Calculated properties

[G0W0@ωB97X-D3(BJ)//ωB97X-D3(BJ)] gaseous GaH3(PMe3), name: trihydrido(trimethylphosphine)gallium (remark: not checked against measurements): binding energy of occupied level 8 (counted from the highest, with levels of like energy grouped) = 16.1 eV, binding energy of occupied level 9 (counted from the highest, with levels of like energy grouped) = 18.7 eV, binding energy of occupied level 10 (counted from the highest, with levels of like energy grouped) = 23.3 eV, binding energy of occupied level 11 (counted from the highest, with levels of like energy grouped) = 24.3 eV, binding energy of occupied level 12 (counted from the highest, with levels of like energy grouped) = 25.1 eV
[PBEsol] tetragonal Hf₀.₅Zr₀.₅O₂:Ga,P (P42/nmc, 6.25% Ga and 6.25% P relative to all cations), stress-free, one quasi-random Hf14Zr14Ga2P2O64 cell (remark: the same calculation in r2SCAN+rVV10 missed its lab check; the tetragonal cell is distorted, and is tetragonal only on average): energy relative to the polar Pca21 phase = -83.7 meV per formula unit
[optB88-vdW//rev-vdW-DF2] CH₃C(CH₃)NH on Al-terminated NiAl(100) (remark: the same calculation in rev-vdW-DF2 missed its lab check): adsorption energy (negative if bound) = -2.57 eV, formation energy (against CH4(g), NH3(g) and H2(g)) = 0.51 eV
[r2SCAN molecular dynamics] bare Cu(111), one impact of a neutral 25 eV Kr atom, incident along the normal, on a line that passes 0.71 Å from Cu at the top and 1.90 Å from Cu at the top, slab at 0 K (remark: one trajectory, not a mean): greatest depth of the Kr (below the host's highest atom, negative above it) = -0.74 Å, closest approach of the projectile to any Cu atom = 1.61 Å, greatest recoil energy of any of the slab's Cu atoms = 12.71 eV
[r2SCAN+rVV10 on rev-vdW-DF2 geometries] diamond(111):H at full coverage (one H per topmost C atom), ordered monolayer of the alkyne C20H38 (C-H* + R-C≡CH → C-CH=CHR*, R = octadecyl) (remark: not checked against measurements; a small difference, which magnifies errors): reaction energy per added molecule (on going from 3.65 to 4.56 per nm², negative if favourable) = -3.0 eV, reaction energy per added molecule (on going from 4.56 to 5.21 per nm², negative if favourable) = -2.9 eV
[rev-vdW-DF2] reaction H2* + Cl* → HCl* + H* on Si-terminated CoSi2(111) precovered with 9.9 Cl per nm², 1.12 nm² cell (remark: this method missed its lab check on clean surfaces' barriers; the surface itself rearranges; the layer rearranges into a lower form than its reference; the layer has a lower arrangement that the search missed; the barrier may be too high, as the path starts above the reactants' lowest state; may include a further rebuilding of the surface): activation barrier from the separately adsorbed reactants = 2.26 eV, reverse activation barrier from the separately adsorbed products = 2.37 eV
[PBEsol on r2SCAN geometries] TiSi (Pnma), Ir migration by the interstitial mechanism, axes b < c < a (remark: not checked against measurements): migration barrier (along [010]) = 1.63 eV, migration barrier (in all three dimensions) = 1.66 eV, solution energy at the highest saddle (against bulk Ir) = 4.82 eV
[HSE06] O vacancy with added N near the interface of SiO₂ on the polar faces of 4H-SiC, 0.9 Å into the amorphous SiO2 from interface 1, the Si face, (0001), of 4H-SiC against SiO2 (remark: one site in one model; not checked against measurements): passivation reaction energy (negative if exothermic) exchanging atoms with N2 molecules (Fermi level at mid-gap of 4H-SiC) = -0.64 eV, passivation reaction energy (negative if exothermic) from NH3, releasing 3/2 H2 (Fermi level at mid-gap of 4H-SiC) = 0.47 eV
[rev-vdW-DF2] H₂O₂ coadsorbed with EtCp on Rh(111) (EtCp preadsorbed at 1.9 nm⁻²), 1.57 nm² cell (remark: this method missed its lab check on clean surfaces; an adsorbed state may be short-lived; the clean surface's cell may differ in width): change in adsorption energy from the clean surface (positive if weaker) = -0.03 eV
[B3LYP-D4/C-PCM with 12 explicit outer waters] aqueous-phase [Fe(C₅H₁₁NO₂S)(OH)(H₂O)₄]2+, octahedral, sextet, ligand bound by 1 carboxyl O, protonated at amine N; ligand, in any protonation state: L-methioninate: mean bond length from Fe to the ligand's carboxyl O = 2.023 Å, mean bond length from Fe to hydroxide = 1.899 Å, mean bond length from Fe to water = 2.092 Å, number of hydrogen bonds donated to the outer waters = 10, number of hydrogen bonds accepted from the outer waters = 3
[LAK + Landauer transport] Ag at the (213̄1) twin GB in Ru (hcp), substituting for Ru, 1.07 solute atoms per nm² (remark: the same calculation in r2SCAN missed its lab check on pure metals' clean boundaries; may not be converged): specific resistance added to the clean boundary's = 0.044 fΩ m², specific resistance = 0.822 fΩ m², mean electron reflection probability = 55.6 %, Landauer conductance per area = 0.6756 ×10¹⁵ S/m²
[PBEsol on rescaled r2SCAN geometries] titanium nitride (TiN) (Fm3̄m, No. 225), V_Ti–C complex (remark: not checked against measurements): log10 of the vacancies per host atom needed to trap half of the C (100 °C) = -17.1, log10 of the vacancies per host atom needed to trap half of the C (400 °C) = -9.5, log10 of the vacancies per host atom needed to trap half of the C (800 °C) = -5.9
[HSE06 ΔSCF on r2SCAN+rVV10 geometries] F/Si(100)-(2×1) (1 ML, one F per dimer atom), C atom (bonded to 3 H and N; C-N 1.47 Å; one of 3 alike) of intact adsorbed HfCp(NMe2)3, coverage 0.85 per nm² (remark: its lab check passed, but had no case like this; partly dissociated, with a bond stretched by over 18%; at best metastable, as a reacted form is lower): core-level C 1s binding energy (from the vacuum level of the adsorbate-free surface, calibrated to one measured line) = 291.37 eV
[r2SCAN] amorphous Ga-Zn oxide (Ga:Zn = 2:1), Zn atom (bonded to 4 O; to 5 O without the defect; 2.46 Å from the defect) at an O vacancy holding two H (charge 0; as two H on metals; the missing O was bonded to 2 Ga and 2 Zn; nearest metals Ga at 2.2 Å, Ga at 2.4 Å, Zn at 2.5 Å, Zn at 2.6 Å and Ga at 3.6 Å) (remark: such values missed their lab check; a learned potential made the glass): quadrupole coupling C_Q of ⁶⁷Zn = -23.9 MHz, field-gradient asymmetry η = 0.35
[r2SCAN] amorphous oxide of Ga and Zn in the atomic ratio 5:1, Ga atom (bonded to 4 O; 3.28 Å from the defect) at an O vacancy (charge 0; the missing O was bonded to 3 Ga; nearest metals Ga at 1.6 Å, Ga at 1.7 Å, Ga at 2.3 Å, Ga at 3.2 Å and Ga at 3.3 Å) (remark: not checked against measurements; a learned potential made the glass; includes a lasting rearrangement of the glass; with the core hole its sign may differ): initial-state Ga 1s binding-energy shift (relative to its element's mean in the defect-free film) = -0.23 eV, initial-state Ga 1s binding-energy shift (relative to the same atom without the defect) = -0.29 eV
[PBEsol ΔSCF on r2SCAN+rVV10 geometries] amorphous InGaZnO₄ surface at a coverage of 6.9 OH per nm², C atom (bonded to 3 H and C; one of 4 alike) of intact adsorbed SiH2(NEt2)2, coverage 0.43 per nm² (remark: not checked against measurements; one small patch, and a learned potential made the glass; the surface is metastable, as it has a lower form; at best metastable, as a reacted form is lower; a bond of the surface opens): core-level C 1s binding-energy shift (relative to C bonded to 3 H and C in gaseous SiH2(NEt2)2) = -0.76 eV
[HSE06 ΔSCF on HSE06+D3(BJ) geometries] amorphous HfO2 on monolayer MoS2, O atom (bonded to 3 Hf at 1.97 to 2.07 Å; 2.5 Å from the defect's centre; 6.5 Å into the amorphous HfO2 from the other interface) at an O vacancy (charge 0; 5.1 Å into the amorphous HfO2 from the interface) in a stack (remark: atoms' shifts narrowly missed their lab check; one small model of the interface): core-level O 1s binding-energy shift (relative to the same atom without the defect) = 0.04 eV
[r2SCAN+rVV10] surface-hydroxylated m-HfO₂(001) (7.6 OH_br/nm²), surface Hf atom (bonded to 6 O, and to Cl of the adsorbate; 1.1 Å below the adsorbate-free surface's top heavy atom) beside the adsorbed product of the step O-H* + O-HfCl3* → (O)2HfCl2* + HCl (earlier: HfCl4 binds at O-H and loses Cl as HCl), coverage 0.95 per nm² (remark: the product may have lower forms): shortest bond length Hf-O = 2.07 Å, longest bond length Hf-O = 2.27 Å, bond length Hf-Cl (to the adsorbate) = 2.77 Å
[binary-encounter-Bethe (BEB) theory on G0W0 levels//ωB97X-D3(BJ)] gaseous Mo(allyl), name: (allyl)molybdenum (remark: not checked against measurements): total electron-impact ionization cross section at 50 eV = 17.0 Å², total electron-impact ionization cross section at 70 eV = 17.2 Å², total electron-impact ionization cross section at 100 eV = 16.3 Å², total electron-impact ionization cross section at 200 eV = 12.5 Å², total electron-impact ionization cross section at 500 eV = 7.16 Å², total electron-impact ionization cross section at 1000 eV = 4.30 Å²
[PBEsol] wurtzite-type AlN with magnesium substituted on 8.33% and hafnium on 8.33% of the cation sites, (0001) film at -3% biaxial strain, one quasi-random Al40Mg4Hf4N48 cell, uniform polarization reversal through the layered hexagonal structure (remark: not checked against measurements): switching barrier = 525.3 meV per formula unit, energy of the reversed state relative to the start, with the dopants left in place = 6.6 meV per formula unit, spontaneous polarization (half the charge switched along c) = 140.1 μC/cm²
[ωB97X-D3(BJ)] gaseous Re(CH3O)F5: dipole moment = 4.99 D
[LAK on r2SCAN geometries] amorphous In-Ga-Zn oxide (In:Ga:Zn = 1:1:2), O atom (bonded to 2 In and 1 Ga; to 2 In, 1 Ga and 1 Zn without the defect; 3.36 Å from the defect) at an O vacancy with one H 4.8 Å away (charge -1; as H on metal; the missing O was bonded to 1 In and 2 Zn; the metals nearest to the vacant site are In at 1.4 Å, Zn at 2.0 Å, Zn at 2.5 Å, Zn at 3.1 Å and Zn at 3.3 Å) (remark: such values missed their lab check; a learned potential made the glass; metals trap two of the electrons, and in HSE06 such forms are almost never as stable as charge +1): quadrupole coupling C_Q of ¹⁷O = 3.97 MHz
[r2SCAN] monoclinic β-Ga₂O₃ (C2/m) with 1.11% of the O atoms replaced by Se (6.3×10²⁰ cm⁻³), periodic array of neutral dopants, site beside 3 Ga (1 of them tetrahedral), at the undoped r2SCAN lattice, no spin-orbit coupling (remark: not checked against measurements): shift of the valence band edge on doping (aligned at the host's cores) = -0.050 eV, spectral weight kept by the valence band edge = 82 %, share of the valence band edge on Se = 0.8 %, shift of the conduction band edge on doping (aligned at the host's cores) = 0.060 eV, spectral weight kept by the conduction band edge = 98 %, share of the conduction band edge on Se = 0.7 %
[r2SCAN+rVV10] substrate-free GeO₂ film (tetragonal rutile, P42/mnm) with (110) orientation and 6 layers of cations, 2×1 cell, bare, doped with 2 La for Ge and 1 O vacancy per 36 Å² cell, dopants in the outermost cation layer (remark: not checked against measurements): solution energy (taking up hexagonal La2O3 and giving off rutile GeO2) = -0.284 eV per La, change on doping in the vacuum-level step (face near the dopants minus far face) = -3.55 eV
[r2SCAN+rVV10] hydroxylated wurtzite ZnO(0001) surface at a bridging OH coverage of 5.6 nm⁻², band of the symmetric Mo-O stretch of O bonded to Mo and Zn (one mode per cell) at the reacting site after the step O-H* + MoO2Cl2 → O-MoO2Cl* + HCl, 1.1 nm² cell (remark: such values missed their lab check in r2SCAN+rVV10; the slab has an unscreened polarization field; the product may have lower forms): harmonic wavenumber = 848 cm-1, harmonic wavenumber with D in place of H = 851 cm-1
[PBE0-D3(BJ)/SMD//B3LYP-D4] Si–Si bond breaking by HF attack on SiH₂(SiH₃)-SiH₃ in water (cluster model for Si), 6 further explicit waters, etchant at 1 mol/L, associative path (remark: this method missed its lab check): Gibbs energy barrier at 25 °C (largest rise from the reactants or any minimum reached first) = 111.0 kJ/mol, log10 of the Eyring rate per bond in s⁻¹ (25 °C, 1 mol/L of etchant) = -6.7
[DD-PBE0 on r2SCAN geometries] an extra Ir atom in amorphous La2Hf2O7, charge +2, Fermi level at mid-gap, mean over cells' lowest sites (remark: not checked against measurements; a learned potential made the glass; the glass settled further in some cells): solution energy (against a free Ir atom) = -3.84 eV
[HSE06] an O vacancy with added 2 H near the interface of Al2O3 on GaN(0001), 2.7 Å into the amorphous Al2O3 from interface 1, the Ga face, (0001), of GaN against Al2O3 (remark: one site in one model): net spin moment (charge state +2) = 0.00 μB
[RPBE] LiNbO3 (R3c), LiNbO3-type structure, in compression along [0001], other stresses relaxed (remark: past the first instability in r2SCAN): true compressive stress (at 16% compressive strain) = 30.7 GPa
[HSE06] Si replacing one Ge atom in isolated 1L puckered GeSe (remark: a lower bound, as the guest's own compounds aren't counted; not checked against measurements): formation energy when neutral (Ge-rich, with Si from diamond-structure Si) = 0.49 eV, formation energy when neutral (Se-rich, with Si from diamond-structure Si) = 0.13 eV
[r2SCAN on HSE06 geometries] wurtzite AlN (P63mc), Ni on Al's site, charge -1, spin 1, about Cs symmetry, nucleus: Ni with 4 N at 2.01 to 2.03 Å, part of the defect and with the most spin (remark: transition-metal guests' couplings missed their lab check; much of the isotropic part may be the PAW potential's error; the orbital term is left out, and may be large): isotropic ⁶¹Ni hyperfine coupling a = 40.1 MHz
[ωB97M-V/SMD//B3LYP-D4 with 12 explicit outer waters and a learned potential's vibrations] aqueous conversion of [VF2(OH)2(H2O)2]⁻ (octahedral, triplet) to [VF2(OH)2(H2O)]⁻ (trigonal bipyramidal, triplet), balanced by liquid water (remark: not checked against measurements; unsure by about 10 kJ/mol): standard Gibbs energy change at 25 °C = 16.0 kJ/mol